Calculated properties

formula  symmetry  method  remark  result
Hg2AgPu5  I4/mcm, #140  DFT-r2SCAN  the magnetic order is undecided  largest atom-resolved magnetic moment 5.42 μ_B; magnetic polarization J 0.00 T; absolute spin polarisation at the Fermi level 0.00 %; E(lowest non-FM order) − E(FM) -1 meV per magnetic atom
In2FeMnO6  P31m, #157  r²SCAN+U  the magnetic order is undecided  largest atom-resolved magnetic moment 3.91 μ_B; magnetic polarization J 0.03 T; E(lowest non-FM order) − E(FM) -93 meV per magnetic atom